First-principles data

Within PBE+D3(BJ), SnPtS4 [C2/m] (+3% biaxial strain in the (001) plane, other dimensions held) (remark: doubtful) is found to have a hole eff. mass (directional harmonic avg.) of 0.760 m_0.
Within GGA-PBE, Pb2MgSe3 [P-3m1] is found to have a V/N of 27.0 A^3/atom.
Co3InPbS2 [R-3m] (-4.5% biaxial strain in the (0001) plane) was studied in DFT-LDA (remark: doubtful: the gap is so narrow that the bands may be crossed or inverted), where its computed band gap equals 0.11 eV.
Within GGA-PBE, AlBi2O6Sc [No. 146] (+3% (0001) biaxial strain) is found to have a V/N of 13.4 A^3/atom.
Within GFN1-xTB (tight binding), In5ScN6 [P31m] (remark: without LO-TO splitting) is found to have a highest phonon wavenumber at q = 0 (without LO–TO splitting) of 543 cm^-1.
Within HSE06 hybrid DFT, NiSb3 [No. 204] (keeping the RhSb3 lattice) is found to have a computed band gap of 0.00 eV.
C4Hf3Ta3 [No. 156] was studied in GGA-PBEsol, where its V/N equals 13.9 A^3/atom.
Within GGA-PBE, defect chalcopyrite cadmium indium selenide is found to have a formation enthalpy of -0.59 eV atom⁻¹.